| Compound | Space group | System | Functional | Remark | Electron work function [eV] |
|---|---|---|---|---|---|
| PdNb₂S₂Se₄ | C2/m, No. 12 | two-dimensional (2D) nanosheet, 2 ML | r2SCAN+rVV10 | - | 5.48 |
| RuCo2Al3 | P4/mmm | (110) surface, 4.1 Å film | r2SCAN | doubtful: the cells may be in different spin or electronic states, so their differences needn't come from the stated change | 4.65 |